First-principles data

r²SCAN run on Cu5 Pd3 Ru1 (space group Imm2) finished: net magnetization = 0.30 μB/atom
HSE06 run on Ba1 Co1 O8 Se2 (space group R-3), 120° spin spiral finished: net magnetization = 0.00 μB/atom